Calculated properties

- TaW8 (space group I4/mmm), (301) surface: r2SCAN+rVV10 surface energy 3.86 J/m2
- LiNd$_2$RuO$_6$ (space group P2$_1$/c), (011) surface plane: r2SCAN (remark: may be polar) surface energy 1.25 J/m2
- stronalsite (Na$_2$SrAl$_4$Si$_4$O$_{16}$), (112) surface plane: r2SCAN (remark: may be polar) surface energy 1.42 J/m2
- Mg$_4$GaAl$_3$Cr$_4$S$_{16}$ (space group P2/m), (001) surface plane: r2SCAN surface energy 0.65 J/m2
- Zn$_{16}$PbSi$_{16}$Sb$_{31}$ (space group C2), (31$\bar{1}$) surface plane: r2SCAN surface energy 0.67 J/m2
- Fe$_{13}$Ge$_2$ (space group C2/m), (010) surface plane: r2SCAN surface energy 2.22 J/m2
- Mg$_2$Cd$_2$Te$_3$Se (space group C2), (11$\bar{1}$) surface plane: r2SCAN+rVV10 surface energy 0.44 J/m2
- GdFeNi$_4$ (space group Cmmm), (201) surface plane: r2SCAN surface energy 2.05 J/m2
- beta-NaFeO2-type lithium selenogallate, (120) surface plane: r2SCAN surface energy 0.43 J/m2
- Mg3MnNi2 (space group Fd-3m), (110) surface: r2SCAN surface energy 1.41 J/m2
- CuAl$_5$O$_8$ (space group F$\bar{4}$3m), (100) surface plane: r2SCAN+rVV10 (remark: may be polar) surface energy 1.40 J/m2
- Cu6InO8 (space group Fm-3m), (110) surface: r2SCAN surface energy 0.95 J/m2
- Ta$_3$VCr$_7$Al (space group P3m1), (01$\bar{1}$3) surface plane, no spin: r2SCAN surface energy 3.10 J/m2
- Ag$_4$Ta$_7$SbF$_{48}$ (space group P1), (001) surface plane: r2SCAN+D4 surface energy 0.16 J/m2
- ZnSiBiSb (space group R3m), (10$\bar{1}$4) surface plane: r2SCAN+rVV10 surface energy 0.43 J/m2
- Mg$_3$Hg$_{12}$RuS$_{16}$ (space group Fmm2), (131) surface plane: r2SCAN+rVV10 surface energy 0.49 J/m2
- Na$_2$PdBr$_6$ (space group P2$_1$/c), (012) surface plane: r2SCAN+rVV10 surface energy 0.26 J/m2
- Hg$_3$TeSe$_2$ (space group Cc), (33$\bar{1}$) surface plane: r2SCAN surface energy 0.18 J/m2
- CaPt3 (space group Pm-3m), (211) surface: r2SCAN surface energy 1.25 J/m2
- NiAl2O4 (space group Imma), (103) surface: r2SCAN+U (remark: may be polar) surface energy 1.83 J/m2
- stannite Cu$_2$HgGeS$_4$, (101) surface plane: r2SCAN+rVV10 surface energy 0.61 J/m2
- Cu6TaNbS8 (space group P-4m2), (110) surface: r2SCAN (remark: may be polar) surface energy 0.67 J/m2
- K3V5O14 (space group P31m), (0001) surface: r2SCAN (remark: perhaps lowered by a distortion) surface energy 0.40 J/m2
- CaHfO3 (space group R3c), (01-12) surface: r2SCAN surface energy 1.46 J/m2
- AgHg2BSe4 (space group I-4), (102) surface: r2SCAN+rVV10 surface energy 0.31 J/m2
- Ru$_4$Ir$_3$ (space group P6$_3$/m), (10$\bar{1}$0) surface plane: r2SCAN surface energy 3.37 J/m2
- Pb$_2$B$_2$O$_5$ (space group P1), (011) surface plane: r2SCAN surface energy 0.60 J/m2
- Sc$_2$MnFe$_3$ (space group R$\bar{3}$m), (01$\bar{1}$5) surface plane: r2SCAN surface energy 1.92 J/m2
- YMoO$_3$ (space group Pnma), (100) surface plane: r2SCAN surface energy 1.59 J/m2
- Zr$_2$ZnAl$_3$ (space group R$\bar{3}$m), (01$\bar{1}$2) surface plane: r2SCAN surface energy 1.94 J/m2
- ScMg$_2$Ag (space group F$\bar{4}$3m), (311) surface plane: r2SCAN surface energy 1.17 J/m2
- Ag$_3$InGa$_2$Se$_6$ (space group I$\bar{4}$), (106) surface plane: r2SCAN+rVV10 surface energy 0.51 J/m2